[HSE06] cubic Cs2RbYF6 in Fm-3m, no. 225, (210) facet, F-terminated, with RbYF2 beneath, from the bulk band edges: electron affinity = 0.23 eV
[r2SCAN] hexagonal Rb2TiF6 in P63mc, no. 186, neutral Ti-site vacancy, Ti-rich conditions: defect formation energy = 19.91 eV
[r2SCAN] tetragonal LaPd2O4 in I41/a, no. 88, (001) facet, terminated by 2 O, with 2 Pd beneath: work function = 6.57 eV
[r2SCAN+rVV10 with HSE06 band edges] Ba2TeSe2 in I4/mmm, Cl on Se's site: unpaired electrons (charge +1) = 0.00, unpaired electrons (charge 0) = 1, unpaired electrons (charge -1) = 0.00